Computed values

According to r2SCAN+rVV10, Tl5Nb2S4Cl9 (space group Immm) has a hydrostatic pressure coefficient of the energy gap of -99.4 meV/GPa, a theoretical V(dE_g/dV) of 2.54 eV, a theoretical volume deformation potential of the minimum direct band gap of 2.49 eV and a B of 25.5 GPa.